First-principles data

| Crystal | Symmetry | Theory | Spin moment of Ag [μB] |
|---|---|---|---|
| Cs2AgF4 | Cmce | vdW-DF-cx | 0.43 |